Simulation summary

At the DFT (r2SCAN) level, an O atom (neighbours In at 2.03 Å (which has 4 O), In at 2.07 Å (5 O), In at 2.18 Å (6 O); 3.32 Å from the defect) at an O vacancy (charge +1; the missing O was bonded to 2 In and 2 Zn; nearest metals In at 1.9 Å, In at 2.2 Å, Zn at 2.4 Å, Zn at 3.1 Å and Zn at 3.6 Å) in a-InGaZnO4 at a low density of 5.53 g/cm³ (remark: not checked against measurements; a learned potential made the glass; this form is never the stable one in HSE06) shows a Fermi contact coupling A_iso of ¹⁷O of -17.6 MHz, a ¹⁷O hyperfine coupling Axx (smallest-magnitude principal value) of -8.2 MHz, a principal ¹⁷O HFCC (middle in magnitude) of -8.7 MHz and a principal value of A(¹⁷O) with the largest magnitude of -35.9 MHz.